Computed values

formula, space group, case, theory, remark, result
ordered Mg0.5Cd0.5Cl2, -, "neutral point defect V_Cl (next to 1 Cd and 2 Mg) in a sheet, 24-atom cell", DFT (PBEsol), -, calculated largest spacing between adjacent energy levels near the Fermi level 2.686 eV; calculated occupied-unoccupied gap 0.512 eV
Al2GaN3, #36, "neutral point defect N_Ga, 24-atom cell, from the pure elements", DFT-LDA, doubtful: it includes the strain energy of another functional's geometry, formation enthalpy 7.3 eV